Simulation summary

When the recoil ejection of HfCl from the surface of initially bare monoclinic HfO2(-111), then modified (added HCl: 3.1 per nm²) (kick along the outward normal to the group HfCl as a whole, which has 5 Hf-O bonds to the surface and whose Hf lies 2.47 Å below the highest atom, 1.31 nm² cell at 0 K, one trajectory after a recoil of 25.35 eV) is calculated with r2SCAN molecular dynamics, the ΔE_pot(t = 277.3 fs) is 17.88 eV and the ΔE_pot(t = 317.8 fs) is 17.41 eV.